Simulation summary

CoCuF5Na in P-1; r2SCAN+U; saturation magnetic polarisation Js: 0.24 T
Co2MoPt in I-4m2; DFT-r2SCAN; principal EFG component Vzz at the Pt site: -4.80 ×10²¹ V/m²; Pt-site field-gradient asymmetry parameter: 0.00
Al4BaO7 in Pmn21, titanium dopant on an aluminum site (Ti_Al), 4b (0.12 0.68 0.48), allowed μi giving the lowest defect E_form; r2SCAN with HSE06 band edges; energy of defect formation with the Fermi level at the gap centre: -0.67 eV
V4Cr3Fe2 in P-3m1; r2SCAN+SOC; Fe orbital moment for magnetization along the c axis: 0.041 μB; local orbital moment on Fe for spin quantisation along the a axis: 0.040 μB
Cr2FeNi9 in P4/mmm; r2SCAN+SOC; Cr orbital moment for magnetization along the c axis: 0.010 μB; Fe orbital moment for magnetization along the c axis: 0.050 μB; local orbital moment on Cr for spin quantisation along the a axis: 0.011 μB; local orbital moment on Fe for spin quantisation along the a axis: 0.048 μB
CoLa2Mg4Rh in Amm2; r2SCAN+SOC; μ_orb of Rh (spins ∥ b): 0.005 μB; local orbital moment on Rh for spin quantisation along the a axis: 0.005 μB
ordered GeTe0.25Se0.75 in R3m; r2SCAN+rVV10; per-axis rms displacement of Ge atoms from equilibrium at 298 K: 0.119 Å; per-axis rms displacement of Te atoms from equilibrium at 298 K: 0.098 Å; per-axis rms displacement of Se atoms from equilibrium at 298 K: 0.118 Å
PdInIrO6 in P-31c, 193Ir Mössbauer spectrum; DFT-r2SCAN; Ir Mössbauer ΔEQ: 3.11 mm/s; principal EFG component Vzz at the Ir site: 20.2 ×10²¹ V/m²; Ir-site field-gradient asymmetry parameter: 0.00